Q: What does r2SCAN meta-GGA give for Ti2CoNi3Al6 in I4mm?
A: The ΔE_f is -0.57 eV atom⁻¹.

Q: What does DFT (PBEsol) give for Zr3Pd4Bi3As in I222?
A: The ΔE_f is -0.57 eV atom⁻¹.

Task: estimate the r²SCAN+D3(BJ) result for Zr2SSe2Te in Cm.
Answer: ΔE_f -1.51 eV atom⁻¹

Task: estimate the SevenNet-0 (machine-learned potential) result for Hf2Ta2C3 in I4/mmm.
Answer: ΔE_f -0.72 eV atom⁻¹

Task: estimate the DFT (PBEsol) result for Ba3MgCd2O6 in C2.
Answer: ΔE_f -2.10 eV atom⁻¹

Q: What does DFT (PBEsol) give for Li3Cr2MoO6 in C2/m (remark: doubtful)?
A: The ΔE_f is -2.00 eV atom⁻¹.

Q: What does optB88-vdW give for ordered TiS1.5Se0.5 in Pm (remark: doubtful: it includes the strain energy of another functional's geometry)?
A: The ΔE_f is -1.44 eV atom⁻¹.

Q: What does HSE06 hybrid DFT give for BeHg2Se2Te in Imm2?
A: The ΔE_f is -0.43 eV atom⁻¹.

Q: What does DFT (PBEsol) give for Cs2NaTaTe2Se2 in C2?
A: The ΔE_f is -0.88 eV atom⁻¹.

Q: What does OFR2 give for W2IrPt in Cmmm?
A: The ΔE_f is -0.23 eV atom⁻¹.

Task: estimate the DFT-LDA result for YB2C2 in P4/mbm (remark: doubtful: it includes the strain energy of another functional's geometry).
Answer: ΔE_f -0.51 eV atom⁻¹

Q: What does MS0 give for Sc2AlHg in Fm-3m?
A: The ΔE_f is -0.53 eV atom⁻¹.

Task: estimate the MACE-MPA-0 (machine-learned potential) result for HfPdCuSi2 in I-4m2.
Answer: ΔE_f -0.59 eV atom⁻¹

Q: What does TM give for PtAuAl2 in Fm-3m?
A: The ΔE_f is -0.55 eV atom⁻¹.

Task: estimate the r2SCAN meta-GGA result for Ni3InSnSe2 in R-3m.
Answer: ΔE_f -0.33 eV atom⁻¹

Task: estimate the r2SCAN meta-GGA result for Pb4SeS2Te in Cmmm.
Answer: ΔE_f -0.60 eV atom⁻¹

Task: estimate the r2SCAN meta-GGA result for Hg4MgS4Te in Imm2.
Answer: ΔE_f -0.48 eV atom⁻¹

Q: What does DFT (PBEsol) give for SrYPb4 in I-4m2?
A: The ΔE_f is -0.22 eV atom⁻¹.

Task: estimate the r2SCAN meta-GGA result for Zn4S2SeTe in P-4m2.
Answer: ΔE_f -0.81 eV atom⁻¹

Task: estimate the PET-OMAD-S (machine-learned potential) result for MgInAlSe2S2 in C2.
Answer: ΔE_f -0.91 eV atom⁻¹

Task: estimate the r2SCAN meta-GGA result for BaAuSiGe2 in I4mm.
Answer: ΔE_f -0.45 eV atom⁻¹

Q: What does r2SCAN meta-GGA give for MoPtZn in P4mm?
A: The ΔE_f is -0.22 eV atom⁻¹.

Task: estimate the PET-OMAD-S (machine-learned potential) result for InAl3AsSb3 in R3m.
Answer: ΔE_f -0.14 eV atom⁻¹

Task: estimate the PET-OMAD-S (machine-learned potential) result for Li2AgAl3Te6 in P31m.
Answer: ΔE_f -0.46 eV atom⁻¹